DFT results

The (111) surface of Ba2MgMoO6 (space group #225) (terminated by a half-occupied layer of Mg, with BaO3 beneath, from the bulk band edges) was studied in HSE06 hybrid DFT, where its VBM depth below vacuum equals 4.85 eV.
Within r2SCAN meta-GGA, the (3-10) surface of Nd4PdO7 (space group #2) (O-terminated, with O, Nd3Pd2O5 (out of Nd6Pd2O10), Nd, O and O beneath, from the bulk band edges) (remark: 4f levels left out) is found to have a VBM depth below vacuum of 4.62 eV.
The (100) surface of Ba4TiP4 (space group #218) (terminated by 4 Ba (out of Ba4P2), with 2 Ba, 2 P, 4 P and 3 Ti beneath, from the bulk band edges) was studied in HSE06 hybrid DFT, where its VBM depth below vacuum equals 2.71 eV.
Within r2SCAN meta-GGA, the (100) surface of SmSF (space group #129) (terminated by a half-occupied layer of SmSF, with SmSF beneath, from the bulk band edges) (remark: 4f levels left out) is found to have a VBM depth below vacuum of 5.69 eV.
Within r2SCAN+rVV10, the (110) surface of ordered Hg0.25Cd0.75Te (space group #215) (Cd2Te2-terminated, with HgCdTe2 beneath, from the bulk band edges) is found to have a VBM depth below vacuum of 5.36 eV.
The (110) surface of CuCrHfS4 (space group #74) (terminated by a half-occupied layer of Cu, with S beneath, from the bulk band edges) was studied in HSE06 hybrid DFT, where its VBM depth below vacuum equals 5.88 eV.
The (110) surface of Ca5Te3O14 (space group #64) (O-terminated, with O and 2 O beneath, from the bulk band edges) was studied in r2SCAN meta-GGA, where its VBM depth below vacuum equals 8.05 eV.
Within HSE06 hybrid DFT, the (11-22) surface of CaSiTeO6 (space group #149) (O-terminated, with O beneath, from the bulk band edges) is found to have a VBM depth below vacuum of 8.92 eV.
The (001) surface of BaAg4Te3 (space group #123) (terminated by a half-occupied layer of Ba, with Te beneath, from the bulk band edges) was studied in r2SCAN+rVV10, where its VBM depth below vacuum equals 1.93 eV.
Within HSE06 hybrid DFT, the (001) surface of RhAsS (space group #29) (S-terminated, with Rh beneath, from the bulk band edges) is found to have a VBM depth below vacuum of 5.74 eV.
The (001) surface of NbN (space group #109) (Nb-terminated, with N beneath, from the bulk band edges) was studied in r2SCAN meta-GGA, where its VBM depth below vacuum equals 5.17 eV.
Within HSE06 hybrid DFT, the (101) surface of stannite-type Cu2CdSnTe4 (terminated by a half-occupied layer of Cd, with Te beneath, from the bulk band edges) is found to have a VBM depth below vacuum of 5.20 eV.
Within HSE06 hybrid DFT, the (102) surface of tetragonal AgInS2 (AgInS2-terminated, with AgInS2 beneath, from the bulk band edges) is found to have a VBM depth below vacuum of 6.38 eV.
Within r2SCAN meta-GGA, the (101) surface of AgBSe2 (space group #122) (Ag-terminated, with Se beneath, from the bulk band edges) is found to have a VBM depth below vacuum of 4.96 eV.
Within r2SCAN meta-GGA, the (110) surface of LiGeTaO5 (space group C2/c) (ending in Ge over LiO2, from the bulk band edges) is found to have a VBM depth below vacuum of 7.65 eV.
Within HSE06 hybrid DFT, the (013) surface of Mg6Sn2Ge (space group Immm) (ending in Mg over 2 Mg, from the bulk band edges) is found to have a VBM depth below vacuum of 3.29 eV.
The (100) surface of Sr2ZnO3 (space group #62) (O-terminated, with Sr beneath, from the bulk band edges) was studied in r2SCAN meta-GGA, where its VBM depth below vacuum equals 4.97 eV.
The (10-1) surface of Ba2SrSnSe4 (space group #10) (Se-terminated, with BaSr beneath, from the bulk band edges) was studied in r2SCAN+rVV10, where its VBM depth below vacuum equals 3.81 eV.
The (010) surface of Cs2MnSnTe4 (space group #70) (terminated by 2 Te, with Cs2MnSn beneath, from the bulk band edges) was studied in r2SCAN+rVV10, where its VBM depth below vacuum equals 5.08 eV.
The (001) surface of SrMgB2O5 (space group #14) (O-terminated, with Sr beneath, from the bulk band edges) was studied in HSE06 hybrid DFT, where its VBM depth below vacuum equals 7.00 eV.
The (10-1) surface of CaAsO3 (space group #2) (As-terminated, with O beneath, from the bulk band edges) was studied in r2SCAN meta-GGA, where its VBM depth below vacuum equals 5.96 eV.
Within HSE06 hybrid DFT, the (110) surface of olivine Mn2GeS4 (terminated by a half-occupied layer of Mn, with 2 S, GeS2, Mn, a half-occupied layer of Mn and Mn beneath, from the bulk band edges) is found to have a VBM depth below vacuum of 4.58 eV.
Within HSE06 hybrid DFT, the (101) surface of BaAgTeF (space group #129) (Te-terminated, with AgF beneath, from the bulk band edges) is found to have a VBM depth below vacuum of 5.08 eV.
Within HSE06 hybrid DFT, the (001) surface of Cr2SiO4 (space group #70) (terminated by 2 O, with Cr2Si beneath, from the bulk band edges) is found to have a VBM depth below vacuum of 6.36 eV.
The (013) surface of ordered BaTe0.25Se0.5S0.25 (space group #74) (terminated by a half-occupied layer of Ba, with Te2SeS beneath, from the bulk band edges) was studied in r2SCAN+rVV10, where its VBM depth below vacuum equals 4.05 eV.
Within HSE06 hybrid DFT, the (11-1) surface of ordered AgGaTe1.5Se0.5 (space group #5) (AgTe-terminated, with GaTe beneath, from the bulk band edges) is found to have a VBM depth below vacuum of 5.47 eV.
The (021) surface of AgZn3GaS5 (space group #1) (AgZn3GaS4-terminated, with S beneath, from the bulk band edges) was studied in HSE06 hybrid DFT, where its VBM depth below vacuum equals 6.51 eV.
Within r2SCAN meta-GGA, the (110) surface of Cu2MgSiTeSe3 (space group #8) (terminated by a half-occupied layer of Mg, with Se beneath, from the bulk band edges) is found to have a VBM depth below vacuum of 5.50 eV.
Within r2SCAN meta-GGA, the (010) surface of Rb2LiLa(BO3)2 (space group #14) (terminated by 2 O, with B beneath, from the bulk band edges) is found to have a VBM depth below vacuum of 5.56 eV.
The (0001) surface of Sc2CF2 (space group #166) (F-terminated, with Sc beneath, from the bulk band edges) was studied in r2SCAN+rVV10, where its VBM depth below vacuum equals 4.98 eV.
Within r2SCAN+rVV10, the (110) surface of C13H9MnNO5 (space group #74) (terminated by 3 H (out of C2H3), with O, 2 C (out of 3 C), CONH, H, 3 C, C2H2 (out of C2H3) and C beneath, from the bulk band edges) is found to have a VBM depth below vacuum of 4.73 eV.
Within HSE06 hybrid DFT, the (0001) surface of NZP-type CaZr4(PO4)6 (Zr-terminated, with 3 O beneath, from the bulk band edges) is found to have a VBM depth below vacuum of 8.55 eV.